- orthorhombic BaB$_{2}$C$_{4}$ (Ama2, no. 40): r²SCAN bulk modulus 122 GPa